r²SCAN predicts that FePd<sub>3</sub>Pt<sub>4</sub> [I4/mmm] has a lightness in the CIE L*a*b* color space of 87, a CIE a* of 1, a b* value of 2 and a C*<sub>ab</sub> of 2.